At the r²SCAN level, a neutral rhodium antisite on the gold site (RhAu) (4-fold site) in intermetallic Ca2RhAu3Ga4 in P-4m2 (30-atom cell) shows a density of states within about 0.4 eV of the Fermi level of 0.364 states/eV per atom.
According to HSE, ordered CuGaS0.5Te1.5 in C2 has a theoretical widest gap near the Fermi level of 1.437 eV and a theoretical gap between filled and empty levels of 1.437 eV.
According to r²SCAN+D3(BJ)-ATM, a neutral zinc antisite on the germanium site (ZnGe) (site 3 of 3) in calcium zinc gallium germanide (Ca2Zn3GaGe4) in P-4m2 (30-atom cell, from the pure elements) has a defect formation energy of 0.3 eV.
At the r²SCAN level, a (0 0 1) slab of titanium zinc nitride (Ti3Zn2N) in P4132 (5.1 Å film) shows a surface energy of 2.3 J/m2.
At the PBEsol+DMFT level, Zn substituting for Pd in Pt2PdNi6 in P42/mnm (1 in 4) shows a largest lasting moment of a d shell in the paramagnet of 0.433 μB and a largest instantaneous moment of a d shell of 1.056 μB.
At the HSE level, a neutral Ga-on-Zn antisite in ZnGa2GeO6 in P-3m1 (40-atom cell, from the pure elements) (remark: doubtful: it includes the strain energy of another functional's geometry) shows a defect formation energy of -0.8 eV.
At the r²SCAN level, a thin (010)-oriented layer of intermetallic IrCo (about 8 Å thick ({0001} on the underlying hexagonal axes), with Ru for the outermost Co) (remark: doubtful) shows a work function of 5.3 eV.
According to r²SCAN-L, an antimony substitutional on copper (SbCu) in Heusler TiCu2Al (1 in 16) (remark: doubtful: it includes the strain energy of another functional's geometry) has a substitution energy of 2.2 eV.
At the GGA-PBEsol level, a neutral boron interstitial (B_i) in intermetallic Sr3Mg2In9 in C2/m (28-atom cell, from the pure elements) shows a defect formation energy of 1.9 eV.
According to OFR2, a neutral Te interstitial in Pt5Se9Te in P3m1 (45-atom cell) has a density of states within about 0.4 eV of the Fermi level of 0.273 states/eV per atom.
At the GGA-PBEsol level, a carbon substitutional on nitrogen (CN) (next to 3 Nb, 1 Ta and 2 Zr) in ordered ZrTa0.25Nb0.75N2 in Amm2 (1 in 16) shows a density of states within about 0.4 eV of the Fermi level of 0.394 states/eV per atom.
According to MACE-MPA-0 (machine-learned potential), a neutral Ni vacancy (site 2 of 4) in Ir3Ni7 in C2/m (30-atom cell, Ir-rich) has a defect formation energy of 1.7 eV.
According to HSE, intermetallic BaLaAu2Zn2 in P-3m1 has a density of states within about 0.4 eV of the Fermi level of 0.636 states/eV per atom.
According to r²SCAN+rVV10, a titanium substitutional on nickel (TiNi) in intermetallic Ni2In3 in P-3m1 (1 in 12) (remark: doubtful: it includes the strain energy of another functional's geometry) has a substitution energy of 1.1 eV.
According to r²SCAN, an isolated sheet of ordered Hf0.6Ti0.4S0.8Se1.2 (remark: doubtful: the cells may differ in a second way, such as a distortion that only some of them made, so their differences needn't come from the stated change) has a theoretical widest gap near the Fermi level of 0.620 eV.
At the HSE12 level, LaBiO4 in C2/c shows a theoretical band gap of 3.1 eV.